Computed values

## Bi5Sb3S12 (Pm, No. 6), lattice fixed to that of Bi5Sb3Se12
PBE0@PBE results
calculated band gap: 2.6 eV